- Al₃CuPt₄Sr₂ [P4̄m2], Zn on the Al site (Zn_{Al}) (4-fold site), sublattice concentration 1/12: r²SCAN+rVV10+SOC D(E) averaged from about 0.4 eV below to about 0.4 eV above EF 0.419 states/eV per atom